Within rev-vdW-DF2, the reaction Rh(acac)(cod)* → Rh(cyclo[CH2CH2CHCHCH2CHCHCH])(acac)* + H* on Rh(111) precovered with 10.2 Si per nm² (1.57 nm² cell, acac: acetylacetonate, cod: 1,5-cyclooctadiene) (remark: this method missed its lab check on clean surfaces' barriers; the barrier may be far too high, as the path may not begin at the reactant's lowest pose; the surface itself rearranges; only an estimate, as no saddle converged) is found to have an energy of the transition state relative to the gas-phase reactant of -2.35 eV.

Within r²SCAN+rVV10//rev-vdW-DF2, the dissociation of adsorbed MoO₂Cl₂ into adsorbed MoOCl₂ and O on O-precovered Mo(110) (6.2 O atoms per nm²) (lateral cell area: 1.12 nm²) (remark: the same calculation in rev-vdW-DF2 missed its lab check on clean surfaces' barriers; the layer rearranges into a higher form than its reference, and a lower one may exist) is found to have an energy of the transition state relative to the gas-phase reactant of -3.72 eV and an energy of the transition state less that on the clean surface, both relative to the gas of 1.49 eV.

the reaction N2H4* → 2 NH2* on Ru(0001) precovered with 1.3 (EtCp) per nm² (lateral cell area: 1.59 nm²) was studied in r²SCAN+rVV10//rev-vdW-DF2 (remark: the same calculation in rev-vdW-DF2 missed its lab check on clean surfaces' barriers; any barrier to entering the layer is left out), where its energy of the transition state relative to the gas-phase reactant equals -1.20 eV.

the reaction Ir(MeCp)(cod)* → Ir(cyclo[CCH2CH2CHCHCH2CH2CH])(MeCp)* + H* on Ir(111) precovered with 5.6 NH per nm² (1.61 nm² cell, cod: 1,5-cyclooctadiene) was studied in RPBE//rev-vdW-DF2 (remark: the layer has a lower arrangement that the search missed; the search may have missed a lower arrangement of the layer; any barrier to entering the layer is left out), where its energy of the transition state relative to the gas-phase reactant equals 2.12 eV.

Within RPBE//rev-vdW-DF2, the reaction Pt(CH3)3(Cp)* → Pt(CH3)3* + (Cp)* on Si-terminated PtSi(011) (axes b < a < c) (remark: the path may rise further; only an estimate, as no saddle converged) is found to have an energy of the transition state relative to the gas-phase reactant of 0.83 eV.

the reaction CoCp2* → Co(cyclo[CCHCHCHCH])(Cp)* + H* on Co/Si-terminated CoSi(100) was studied in r²SCAN+rVV10//rev-vdW-DF2 (remark: the same calculation in rev-vdW-DF2 missed its lab check; the slab's lower magnetic state isn't used), where its energy of the transition state relative to the gas-phase reactant equals -1.26 eV.

the reaction Al(iPr-amd)Cl2* → AlCl2* + iPr-amd* on Al/Ni-terminated NiAl(110) (iPr-amd: N,N'-diisopropylacetamidinate) was studied in RPBE//rev-vdW-DF2, where its energy of the transition state relative to the gas-phase reactant equals 1.45 eV.